Simulation summary

Within PBEsol ΔSCF on r2SCAN geometries, a S-for-N substitution adjacent to a Mg-for-B substitution in c-boron nitride (charge 0, atom: B with 3 N at 1.54 to 1.55 Å and 1 S at 1.78 Å, 1.8 Å from the defect) (remark: such values missed their lab check, which had only other elements) is found to have a B 1s core-level binding energy shift from the defect-free crystal of -0.27 eV.

an O vacancy plus H close to the interface between orthorhombic-phase HfO2(100) and amorphous SiO2 (d = 0.7 Å from interface 1, in the o-HfO2 region) was studied in hybrid DFT (HSE06) (remark: one site in one model; the defect moves or rebonds away from this site; the passivant doesn't stay bonded at the defect; its depth differs with its charge; not checked against measurements), where its passivation reaction energy (negative if exothermic) exchanging atoms with H2 molecules, Fermi level at mid-gap of orthorhombic HfO2 equals -0.36 eV.

the breaking of the Ga-As bond in a cluster model of GaAs, Ga(OH)2(H2O)-AsH2, on reaction with HF in the aqueous phase (2 additional explicit H₂O, etchant at 1 mol L⁻¹, path starting with binding of the new group at the metal center) was studied in LC-ωPBE-D3(BJ)/SMD//B3LYP-D4 (remark: this method missed its lab check; in ωB97M-V/SMD it lies below a neighboring minimum, so is no barrier from that side; includes the metal's uptake of water; the metal may hold too few waters), where its ΔG(TS3, Ga–As cleavage) vs. separated reactants at 25 °C equals -3.1 kJ mol⁻¹.

Within RPBE//rev-vdW-DF2, the reaction Rh(CH2CHCH2)(CO)2(g) + 7/2 H2(g) → Rh(s) + 2 CO(g) + 3 CH4(g) (remark: this method missed its lab check, putting depositions too far uphill) is found to have a reaction energy without zero-point or thermal corrections of -2.28 eV, a reaction free energy ΔG(T = 200 °C, p_i = 1 bar for each gas) of -2.30 eV, a reaction free energy ΔG(T = 300 °C, p_i = 1 bar for each gas) of -2.39 eV and a reaction free energy ΔG(T = 400 °C, p_i = 1 bar for each gas) of -2.47 eV.

Within PBEsol ΔSCF on r2SCAN+rVV10 geometries, a C atom (bonded to 3 H and C; one of 8 alike) of intact adsorbed Hf(OiPr)4 on clean Mo(110) (at a coverage of 0.65/nm²) (remark: its lab check passed, but had no case like this) is found to have an E_B(C 1s) (E_F = 0, calibrated to one experimental line) of 284.80 eV.

Bi on La's site in hexagonal La2O3 (P-3m1) (net spin 0 μB at charge 0 and 1 μB at charge -1, in a metastable form at charge 0) was studied in DD-r2SCAN (remark: one charge is never the lowest (negative U)), where its (0/-) thermodynamic transition level above the valence band edge equals 4.48 eV and its (0/-) thermodynamic transition level below the conduction band edge equals 1.56 eV.

A C atom (bonded to O and Cr, and to 3 Ru of the surface; one of 3 alike) of intact adsorbed Cr(CO)6 on Ru(0001), with a quarter layer of O in hcp hollows (2×2) (coverage 0.99 per nm²) was studied in r2SCAN on r2SCAN+rVV10 geometries (remark: at best metastable, as a reacted form is lower), where its Bader effective charge of carbon in the ground state equals 0.42 e, its Bader charge on C in the core-hole state, including the charge of the hole equals -0.26 e and its screening electrons gained by the adsorbate with the core hole (Bader count, which overstates charge transfer) equals 1.08.

Within DFT (r2SCAN), an O atom (bonded to 2 In and 1 Zn; 2.97 Å from the defect) at an O vacancy (charge 0; the missing O was bonded to 1 In, 1 Ga and 2 Zn; nearest metals Ga at 1.5 Å, Zn at 1.7 Å, Zn at 2.1 Å, In at 2.4 Å and Zn at 3.4 Å) in amorphous oxide with a metal composition of In:Ga:Zn = 4:2:3 (remark: not checked against measurements; a learned potential made the glass; with the core hole its sign may differ) is found to have an initial-state contribution to the O 1s binding energy shift from the average over O atoms in the defect-free film of -0.09 eV and an initial-state O 1s core-level binding energy shift relative to the same atom in the defect-free structure of 0.23 eV.

the reaction HI* → H* + I* on Al-terminated γ-TiAl(110) precovered with 7.3 I per nm² (periodic surface cell of 1.37 square nanometres) was studied in RPBE//rev-vdW-DF2 (remark: the layer has a lower arrangement that the search missed; the surface itself rearranges; counts from the reactant's rearranged layer; the search may have missed a lower arrangement of the layer; may include a further rebuilding of the surface; the clean surface's value is doubtful), where its transition-state energy relative to that on the clean surface, both referenced to the gas phase equals 0.91 eV.

Within ωB97M-V//r2SCAN+rVV10 with a CCSD(T) cluster correction, the reaction S-H* + SiH3(NiPr2) → S-SiH3* + HNiPr2 (first ligand exchange) on Ge(100)-(2×1) with SH-Ge-Ge-H dimers, all oriented the same way along the row (1.28 nm² simulation cell) (remark: not checked against measurements) is found to have an adsorption energy before reaction (negative if bound) of -0.65 eV, an E(separated products) − E(separated reactants) of -0.54 eV, a reaction energy from separated reactants to adsorbed products, before desorption of -1.05 eV and an E_des of the gaseous product of 0.50 eV.

Within HSE06 on r2SCAN geometries, a Zn atom (bonded to 5 O at 1.95 to 2.36 Å) in amorphous Ga-Zn oxide (Ga:Zn = 2:1) (defect-free, quenched sample 3) (remark: such values missed their lab check; a learned potential made the glass) is found to have a ⁶⁷Zn quadrupolar coupling constant C_Q of -15.7 MHz.

A C atom (bonded to O and Mo; C-O 1.15 Å, C-Mo 1.98 Å; one of 3 alike) of intact adsorbed Mo(CO)6 on bare (0001) face of beta-Si3N4 (at a coverage of 0.67/nm²) was studied in HSE06 ΔSCF on r2SCAN+rVV10 geometries (remark: its lab check passed, but had no case like this; the surface is metastable, as it has a lower form; at best metastable, as a reacted form is lower), where its C 1s BE (vs. E_vac of the adsorbate-free surface, one-point calibration to experiment) equals 292.81 eV.